DFT results

With DFT-r2SCAN, we obtain for V3CrRh6 [P2_1/m] a V 3d PDOS at E_F (states/eV/V atom) of 0.85, a Cr 3d PDOS at E_F (states/eV/Cr atom) of 0.58 and a Rh 4d PDOS at E_F (states/eV/Rh atom) of 0.42.
With DFT-r2SCAN, we obtain for Ca2Pd4GaSi3 [P-4m2] a Ca 3d PDOS at E_F (states/eV/Ca atom) of 0.42, a Pd 4d PDOS at E_F (states/eV/Pd atom) of 0.26, a Ga 4s PDOS at E_F (states/eV/Ga atom) of 0.049, a Ga 4p PDOS at E_F (states/eV/Ga atom) of 0.49 and a Si 3p PDOS at E_F (states/eV/Si atom) of 0.54.
With DFT-r2SCAN, we obtain for V2MnIr3 [Cmmm] a V 3d PDOS at E_F (states/eV/V atom) of 0.76, a Mn 3d PDOS at E_F (states/eV/Mn atom) of 0.42 and an Ir 5d PDOS at E_F (states/eV/Ir atom) of 0.39.
With DFT-r2SCAN, we obtain for BaLaPt2 [P4/mmm] a Ba 5d PDOS at E_F (states/eV/Ba atom) of 0.53, a La 5d PDOS at E_F (states/eV/La atom) of 0.70, a La 4f PDOS at E_F (states/eV/La atom) of 0.059 and a Pt 5d PDOS at E_F (states/eV/Pt atom) of 0.13.
With DFT-r2SCAN, we obtain for Ca6GaAl [I4/mmm] a Ca 3d PDOS at E_F (states/eV/Ca atom) of 0.60, a Ga 4s PDOS at E_F (states/eV/Ga atom) of 0.046, a Ga 4p PDOS at E_F (states/eV/Ga atom) of 0.58 and an Al 3p PDOS at E_F (states/eV/Al atom) of 0.69.
With r2SCAN+rVV10, we obtain for AuIn6Bi2 [P2/m] an Au 5d PDOS at E_F (states/eV/Au atom) of 0.10, an In 5s PDOS at E_F (states/eV/In atom) of 0.11, an In 5p PDOS at E_F (states/eV/In atom) of 0.27, a Bi 6s PDOS at E_F (states/eV/Bi atom) of 0.056 and a Bi 6p PDOS at E_F (states/eV/Bi atom) of 0.33.
With DFT-r2SCAN, we obtain for Nb4Mo2C3As3 [C2/c] a Nb 4d PDOS at E_F (states/eV/Nb atom) of 0.67, a Mo 4d PDOS at E_F (states/eV/Mo atom) of 1.11, a C 2p PDOS at E_F (states/eV/C atom) of 0.085, an As 4s PDOS at E_F (states/eV/As atom) of 0.020 and an As 4p PDOS at E_F (states/eV/As atom) of 0.16.
Calculations on Y7RhS5 [Cmcm] with DFT-r2SCAN yield an Y 4d PDOS at E_F (states/eV/Y atom) of 0.62, a Rh 4d PDOS at E_F (states/eV/Rh atom) of 0.35 and a S 3p PDOS at E_F (states/eV/S atom) of 0.066.
Calculations on FeRhO4 [P2_1/c] with r2SCAN+U yield a Fe 3d PDOS at E_F (states/eV/Fe atom) of 0.086, a Rh 4d PDOS at E_F (states/eV/Rh atom) of 0.67 and an O 2p PDOS at E_F (states/eV/O atom) of 0.23.
With DFT-r2SCAN, we obtain for YNi2Ge [R-3m] an Y 4d PDOS at E_F (states/eV/Y atom) of 0.56, a Ni 3d PDOS at E_F (states/eV/Ni atom) of 0.52, a Ge 4s PDOS at E_F (states/eV/Ge atom) of 0.017 and a Ge 4p PDOS at E_F (states/eV/Ge atom) of 0.43.
Calculations on Hf6AuSn [Pm-3] with DFT-r2SCAN yield a Hf 5d PDOS at E_F (states/eV/Hf atom) of 0.58, an Au 5d PDOS at E_F (states/eV/Au atom) of 0.046, a Sn 5s PDOS at E_F (states/eV/Sn atom) of 0.021 and a Sn 5p PDOS at E_F (states/eV/Sn atom) of 0.14.
Calculations on Ti6GaSn2 [P-62m] with DFT-r2SCAN yield a Ti 3d PDOS at E_F (states/eV/Ti atom) of 0.95, a Ga 4s PDOS at E_F (states/eV/Ga atom) of 0.007, a Ga 4p PDOS at E_F (states/eV/Ga atom) of 0.073, a Sn 5s PDOS at E_F (states/eV/Sn atom) of 0.006 and a Sn 5p PDOS at E_F (states/eV/Sn atom) of 0.10.
With DFT-r2SCAN, we obtain for La4CAs [C2/c] a La 5d PDOS at E_F (states/eV/La atom) of 0.87, a La 4f PDOS at E_F (states/eV/La atom) of 0.067, a C 2p PDOS at E_F (states/eV/C atom) of 0.14, an As 4s PDOS at E_F (states/eV/As atom) of 0.013 and an As 4p PDOS at E_F (states/eV/As atom) of 0.10.
Calculations on HfTi3Ru4 [Pmmm] with DFT-r2SCAN yield a Hf 5d PDOS at E_F (states/eV/Hf atom) of 0.15, a Ti 3d PDOS at E_F (states/eV/Ti atom) of 0.27 and a Ru 4d PDOS at E_F (states/eV/Ru atom) of 0.11.
With DFT-r2SCAN, we obtain for Zr3AgZn2 [P4/mmm] a Zr 4d PDOS at E_F (states/eV/Zr atom) of 0.84, an Ag 4d PDOS at E_F (states/eV/Ag atom) of 0.083 and a Zn 3d PDOS at E_F (states/eV/Zn atom) of 0.008.
With DFT-r2SCAN, we obtain for SrPt2Sn2 [C2/m] a Sr 4d PDOS at E_F (states/eV/Sr atom) of 0.25, a Pt 5d PDOS at E_F (states/eV/Pt atom) of 0.21, a Sn 5s PDOS at E_F (states/eV/Sn atom) of 0.059 and a Sn 5p PDOS at E_F (states/eV/Sn atom) of 0.32.
Calculations on Sr3Pt2Sn3 [Cmcm] with DFT-r2SCAN yield a Sr 4d PDOS at E_F (states/eV/Sr atom) of 0.49, a Pt 5d PDOS at E_F (states/eV/Pt atom) of 0.35, a Sn 5s PDOS at E_F (states/eV/Sn atom) of 0.043 and a Sn 5p PDOS at E_F (states/eV/Sn atom) of 0.73.
Calculations on Mg6Au5Ge [Cmmm] with DFT-r2SCAN yield an Au 5d PDOS at E_F (states/eV/Au atom) of 0.049, a Ge 4s PDOS at E_F (states/eV/Ge atom) of 0.039 and a Ge 4p PDOS at E_F (states/eV/Ge atom) of 0.52.
With DFT-r2SCAN, we obtain for Y2CuGe [P2_1/m] an Y 4d PDOS at E_F (states/eV/Y atom) of 0.75, a Cu 3d PDOS at E_F (states/eV/Cu atom) of 0.072, a Ge 4s PDOS at E_F (states/eV/Ge atom) of 0.010 and a Ge 4p PDOS at E_F (states/eV/Ge atom) of 0.13.
Calculations on Pd3Ag2Ga [Cmmm] with DFT-r2SCAN yield a Pd 4d PDOS at E_F (states/eV/Pd atom) of 0.18, an Ag 4d PDOS at E_F (states/eV/Ag atom) of 0.055, a Ga 4s PDOS at E_F (states/eV/Ga atom) of 0.056 and a Ga 4p PDOS at E_F (states/eV/Ga atom) of 0.37.
With DFT-r2SCAN, we obtain for Sr2Ag3Ga4Al [P-4m2] a Sr 4d PDOS at E_F (states/eV/Sr atom) of 0.46, an Ag 4d PDOS at E_F (states/eV/Ag atom) of 0.077, a Ga 4s PDOS at E_F (states/eV/Ga atom) of 0.047, a Ga 4p PDOS at E_F (states/eV/Ga atom) of 0.55 and an Al 3p PDOS at E_F (states/eV/Al atom) of 0.25.
Calculations on LaYPdAu [F-43m] with DFT-r2SCAN yield a La 5d PDOS at E_F (states/eV/La atom) of 0.82, a La 4f PDOS at E_F (states/eV/La atom) of 0.12, an Y 4d PDOS at E_F (states/eV/Y atom) of 0.90, a Pd 4d PDOS at E_F (states/eV/Pd atom) of 0.22 and an Au 5d PDOS at E_F (states/eV/Au atom) of 0.10.
Calculations on Zr2PdAu [Pmc2_1] with DFT-r2SCAN yield a Zr 4d PDOS at E_F (states/eV/Zr atom) of 1.27, a Pd 4d PDOS at E_F (states/eV/Pd atom) of 0.23 and an Au 5d PDOS at E_F (states/eV/Au atom) of 0.14.
With DFT-r2SCAN, we obtain for SrAgSn3 [I4mm] a Sr 4d PDOS at E_F (states/eV/Sr atom) of 0.15, an Ag 4d PDOS at E_F (states/eV/Ag atom) of 0.044, a Sn 5s PDOS at E_F (states/eV/Sn atom) of 0.053 and a Sn 5p PDOS at E_F (states/eV/Sn atom) of 0.28.
With DFT-r2SCAN, we obtain for PdIn2 [Fm-3m] a Pd 4d PDOS at E_F (states/eV/Pd atom) of 0.17, an In 5s PDOS at E_F (states/eV/In atom) of 0.073 and an In 5p PDOS at E_F (states/eV/In atom) of 0.36.
Calculations on Bi3Se4 [C2/m] with r2SCAN+rVV10 yield a Bi 6s PDOS at E_F (states/eV/Bi atom) of 0.006, a Bi 6p PDOS at E_F (states/eV/Bi atom) of 0.51 and a Se 4p PDOS at E_F (states/eV/Se atom) of 0.093.
With DFT-r2SCAN, we obtain for Sr2Ni4SnSb3 [P-4m2] a Sr 4d PDOS at E_F (states/eV/Sr atom) of 0.36, a Ni 3d PDOS at E_F (states/eV/Ni atom) of 0.64, a Sn 5s PDOS at E_F (states/eV/Sn atom) of 0.097, a Sn 5p PDOS at E_F (states/eV/Sn atom) of 0.31, a Sb 5s PDOS at E_F (states/eV/Sb atom) of 0.044 and a Sb 5p PDOS at E_F (states/eV/Sb atom) of 0.40.
Calculations on Ho4RhCd [F-43m] with DFT-r2SCAN yield a Ho 5d PDOS at E_F (states/eV/Ho atom) of 0.93, a Rh 4d PDOS at E_F (states/eV/Rh atom) of 0.19 and a Cd 4d PDOS at E_F (states/eV/Cd atom) of 0.017.
With DFT-r2SCAN, we obtain for Ba4Pd2Cu [Cm] a Ba 5d PDOS at E_F (states/eV/Ba atom) of 0.59, a Pd 4d PDOS at E_F (states/eV/Pd atom) of 0.072 and a Cu 3d PDOS at E_F (states/eV/Cu atom) of 0.029.
With DFT-r2SCAN, we obtain for Cr2RhN [P-6m2] a Cr 3d PDOS at E_F (states/eV/Cr atom) of 0.70, a Rh 4d PDOS at E_F (states/eV/Rh atom) of 0.74 and a N 2p PDOS at E_F (states/eV/N atom) of 0.26.
With DFT-r2SCAN, we obtain for Mg2Ir3Sn2 [R-3m] an Ir 5d PDOS at E_F (states/eV/Ir atom) of 0.56, a Sn 5s PDOS at E_F (states/eV/Sn atom) of 0.053 and a Sn 5p PDOS at E_F (states/eV/Sn atom) of 0.41.
With DFT-r2SCAN, we obtain for Ca4AgAl3 [Pmm2] a Ca 3d PDOS at E_F (states/eV/Ca atom) of 0.46, an Ag 4d PDOS at E_F (states/eV/Ag atom) of 0.049 and an Al 3p PDOS at E_F (states/eV/Al atom) of 0.66.